First-principles data

Compound & Space group & System & Functional & Remark & Result \\
\hline
monoclinic ZrO₂ & #14 & interstitial C atom (Cᵢ), charge -1, spin 1/2, about C1 symmetry, nucleus: Zr with 7 O at 2.13 to 2.33 Å and 1 C at 2.19 Å, 2.19 Å from the atom with the most spin & r²SCAN on HSE06 geometries & this charge is never the stable one; the isotropic part is numerically unsure by about 3 MHz; the isotropic part lacks core polarization; in a test radical the isotropic part was over 25% off the all-electron value & ⁹¹Zr isotropic hyperfine coupling constant -7.87 MHz \\
SiH₄ on clean CoSi₂(111) with a Si-Co-Si trilayer termination & - & coverage 0.91 per nm², reacted: split into SiH3 (on Co) and H (on Co and Si), 1 Si-H bond opened & rev-vdW-DF2 & not checked against measurements; other products may be lower & reactive adsorption energy E_ads vs. gas-phase adsorbate (more negative = stronger binding) -1.41 eV \\
Hf₀.₅Zr₀.₅O₂ in space group Pca2₁ (No. 29) & - & film orientation (011), biaxial strain +1%, alloy model: one Hf₁₆Zr₁₆O₆₄ SQS, domain state: single, tensor axes: 1 = long axis, 3 = P direction from the fluorite reference & r2SCAN meta-GGA & not checked against measurements & clamped-film piezoelectric coefficient d33,f along the film normal -2.43 pm/V \\
gaseous ZnEt(SMe) & - & name: ethyl(methanethiolato)zinc & binary-encounter-Bethe (BEB) theory on Hartree-Fock orbitals with an ωB97M-V threshold & not checked against measurements & total electron ionization cross section at 10 eV 0.372 Å²; total electron ionization cross section at 12 eV 1.26 Å²; total electron ionization cross section at 15 eV 2.96 Å²; total electron ionization cross section at 20 eV 6.32 Å²; total electron ionization cross section at 30 eV 10.9 Å²; total electron ionization cross section at 50 eV 14.6 Å² \\
MoBr₂(ads) → MoBr(ads) + Br(ads) on the Mo(110) surface & - & - & r²SCAN+rVV10//rev-vdW-DF2 & this method puts whole depositions too far uphill & reaction energy for separately adsorbed reactants and products -0.15 eV \\
gaseous GaHMeCl & - & name: chlorohydrido(methyl)gallium & ωB97X-D3(BJ) & - & zero-point vibrational energy (ZPVE) 1.199 eV; lowest harmonic wavenumber ν̃_min 35 cm⁻¹; highest harmonic vibrational frequency 3166 cm⁻¹ \\
amorphous In-Ga-Zn oxide (In:Ga:Zn = 5:1:3) & - & O atom (bonded to 2 In and 1 Ga; to 3 In and 1 Ga without the defect; 3.63 Å from the defect) at interstitial H (charge -1; as a hydroxyl; nearest metals Zn at 2.6 Å, In at 2.8 Å, In at 2.9 Å, In at 3.1 Å and In at 3.1 Å) & r2SCAN meta-GGA & such values missed their lab check; a learned potential made the glass; metals trap two of the electrons, and in HSE06 such forms are almost never as stable as charge +1; includes a lasting rearrangement of the glass & ¹⁷O quadrupole coupling constant (C_Q) -4.65 MHz; EFG asymmetry parameter η 0.78 \\
beta-Si₃N₄ & - & native N interstitial (Nᵢ), net magnetization 1 μB (q = +2), 0 μB (q = +1) & r2SCAN meta-GGA & one charge would lose its carrier to a band; such energies were too low in their lab check & photon energy of vertical emission on electron capture at charge +2, if radiative 4.16 eV; vertical photoionization energy for hole emission from charge state +2 0.82 eV \\
a-InGaZnO (In:Ga:Zn = 1:1:2) & - & O atom (bonded to 2 Ga and 1 Zn; 3.74 Å from the defect) at interstitial H (charge -1; as H on metal; nearest metals Ga at 1.7 Å, In at 1.9 Å, Zn at 2.7 Å, In at 3.1 Å and Zn at 3.2 Å) & r2SCAN meta-GGA & such values missed their lab check; a learned potential made the glass; usually not the lowest form at this charge & ¹⁷O quadrupole coupling constant (C_Q) -4.80 MHz; EFG asymmetry parameter η 0.42 \\
V₈O & #136 & - & RPBE//rev-vdW-DF2 & not checked against measurements; open d shells are described poorly without a U & harmonic-phonon reaction enthalpy for formation from solid V and O₂ gas (298 K, 1 bar) -0.436 eV/atom \\
intermediate in the aqueous cleavage of the Si-O bond of Si(OH)F2-OSiH3 (a cluster model of SiO2) by water (helped by F⁻) & - & 3 further explicit waters, etchant at 1 mol/L, associative path; at this point: adduct & ωB97M-V/SMD//B3LYP-D4 & - & WBI of the Si–O bond to the leaving group 0.63; partial charge on the central Si from IAO population analysis 1.94 e; charge of the departing O atom in the intrinsic atomic orbital basis -1.01 e \\
Cl atom elimination from SeO₂Cl upon gas-phase electron capture to leave the SeO₂⁻ anion & - & - & CCSD(T)//ωB97X-D3(BJ) & not checked against measurements & Eth (thermochemical, 0 K) -1.34 eV \\
Rh & #225 & Hf_Rh at the 60° 1/2⟨110⟩ dislocation, 1/2⟨110⟩(111) slip system, dislocation line along ⟨110⟩, one defect every 8.0 Å along the dislocation & DFT (PBEsol) & - & distance between Hf and its closest neighboring atom at the core 2.63 Å; Löwdin atomic charge of Hf at the dislocation core 0.13 e; lowest-energy site to core center distance 3.0 Å; excess Voronoi volume of the lowest-energy site, evaluated in the undecorated dislocation core 7.3 % \\
InGaZnO₄ (amorphous, low density, 4.75 g/cm³) & - & Ga atom (bonded to 4 O; 2.59 Å from the defect) at interstitial H (charge -1; as a hydroxyl; nearest metals Zn at 2.4 Å, Zn at 2.4 Å, Zn at 2.5 Å, Zn at 2.5 Å and Ga at 2.6 Å) & HSE06 on r²SCAN geometries & such values missed their lab check; a learned potential made the glass; it may ionize in a larger cell; metals trap two of the electrons, and in HSE06 such forms are almost never as stable as charge +1; the sign means little, as η is near 1 & ⁷¹Ga QCC (C_Q) -10.2 MHz \\
Σ3 ATGB with boundary planes (77-5) and (-1 -1 11) and tilt axis [1-10] in cubic rock-salt MgO & - & - & r2SCAN meta-GGA & not checked against measurements; a lower structure may exist & work of separation, W_sep 1.80 J m-2 \\
an O vacancy near the interface of amorphous HfO2 on amorphous In2O3 & - & 0.6 Å into the amorphous In2O3 from interface 1 & HISS & one site in one model; shallow levels aren't counted; a lower structure may be missing & equilibrium charge state for EF = E_VBM of a-In₂O₃ 2 e; stable charge q with the Fermi energy at the amorphous In₂O₃ conduction-band edge 0.00 e \\